Simulation summary

According to PBEsol ΔSCF on r2SCAN geometries, S on O's site next to Sc on Hf's site in monoclinic HfO2 (P21/c) (charge +1, on the O site with 3 Hf at 2.04 to 2.14 Å, atom: S with 1 O at 1.70 Å, 1 Sc at 2.46 Å and 5 Hf at 2.50 to 3.34 Å, part of the defect) (remark: such values missed their lab check, which had only other elements) has a S 2p XPS chemical shift vs. S on the O site (q = 0) of 2.60 eV.

At the DFT (r2SCAN) level, an O atom (bonded to 1 In and 3 Ga; to 3 Ga without the defect; 3.34 Å from the defect) at an O vacancy with one H 3.3 Å away (charge -1; as H on metal; the missing O was bonded to 1 In and 2 Ga; the metals nearest to the vacant site are In at 1.5 Å, Ga at 1.7 Å, Ga at 2.7 Å, Ga at 3.5 Å and In at 3.7 Å) in amorphous In-Ga oxide (In:Ga = 1:1) (remark: not checked against measurements; a learned potential made the glass; metals trap two of the electrons, and in HSE06 such forms are almost never as stable as charge +1; without the cell's charged background, about 0.2 eV higher per unit of positive charge; with the core hole its sign may differ) shows an O 1s XPS binding energy shift (initial-state approximation) referenced to the mean of all O sites in the defect-free film of -0.13 eV and an initial-state ΔBE(O 1s) vs. the same atom without the defect of -0.50 eV.

According to r2SCAN+rVV10, an adsorbed Cr monomer at a type-B step (triangular microfacet) on Au(111) has an energy change for attachment to the step from the lower terrace, relative to the terrace site of -0.731 eV.

At the transition-state theory on rev-vdW-DF2//r2SCAN+rVV10 level, the reaction O-H* + BCl3 + NMe3 → O-BCl2* + NMe3·HCl (first ligand exchange) on α-cristobalite SiO$_2$(101) at a hydroxyl coverage of 4.9 nm⁻² (one OH per silanol Si) (slab area 1.63 nm² per cell) (remark: r2SCAN+rVV10 missed its lab check on barriers; a higher saddle may lie on the way; other bonds change too) shows a log10 surface reaction rate constant (s⁻¹, from the adsorbed state, 100 °C) of 4.3, a log10 surface reaction rate constant (s⁻¹, from the adsorbed state, 200 °C) of 6.5, a log10 surface reaction rate constant (s⁻¹, from the adsorbed state, 300 °C) of 7.9 and a log10 surface reaction rate constant (s⁻¹, from the adsorbed state, 400 °C) of 8.9.

At the rev-vdW-DF2 level, the reaction Rh(Me-amd)(CO)2* → Rh(Me-amd)(CO)* + CO* on Rh(111) precovered with 10.2 H per nm² (1.57 nm² cell, Me-amd: N,N'-dimethylacetamidinate) (remark: this method missed its lab check on clean surfaces' barriers; a ligand is bound by another atom than usual) shows an E$_a$ from the adsorbed reactant of 0.11 eV.

According to DFT (LDA), perovskite SrTiO$_3$:Pb (1 Pb_Sr per 8 f.u.) (stress-free, space group R3, pseudocubic axes a ≤ b ≤ c) (remark: not checked against measurements; omits the quantum motion that keeps real SrTiO3 non-polar; includes local shifts around the defects) has an average polar displacement of Ti along a of 0.039 angstrom, a mean Ti polar displacement along the b axis of 0.039 angstrom and a site-averaged Ti polar displacement δ$_c$ of 0.039 angstrom.

At the PBE0-D3(BJ)/SMD//B3LYP-D4 with 12 explicit outer waters level, the displacement of one H$_2$O from [Au(C$_2$H$_3$O$_2$)(H$_2$O)$_3$]²⁺(aq) by C$_2$H$_3$O$_2$⁻(aq) to form [Au(C$_2$H$_3$O$_2$)$_2$(H$_2$O)$_2$]⁺(aq) (ligand, in any protonation state: acetate) (remark: the same calculation in ωB97M-V/SMD missed its lab check; the method's mean absolute error on like measurements is 3.3 log units) shows a log K for binding at 25 °C of 5.5.

At the PBEsol ΔSCF on r2SCAN+rVV10 geometries level, a surface W atom (bonded to H and 10 W; level with the adsorbate-free surface's top heavy atom; one of 3 alike) beside the adsorbed product of the step Me* → CH2* + H* (earlier: Me is adsorbed alone) on bare W(110) surface (coverage = 0.88/nm2) (remark: its lab check passed, but had no case like this; the product may have lower forms) shows an E$_B$(W 4f7/2) (E$_F$ = 0, calibrated to one experimental line) of 31.24 eV and a W 4f7/2 BE shift from the substrate signal of -0.16 eV.